Simulation summary

N_O in amorphous In-Ga-Zn-O (In:Ga:Zn = 4:1:1) was studied in DFT-r2SCAN (remark: a learned potential made the glass; not checked against measurements, and a related check on crystals missed; the sites that gave a value needn't be typical), where its SD over sites of the energy of incorporation from ½N2 into an existing oxygen vacancy (charge +2 before, -1 after, Fermi level at the conduction band edge) equals 0.62 eV.
Cl_O in amorphous In-Ga-Zn-O (In:Ga:Zn = 1:1:2) was studied in HISS (remark: a learned potential made the glass; not checked against measurements; the sites that gave a value needn't be typical), where its SD over sites of the energy of incorporation from ½Cl2 into an existing oxygen vacancy (charge 0 before, +1 after, Fermi level at the conduction band edge) equals 0.31 eV.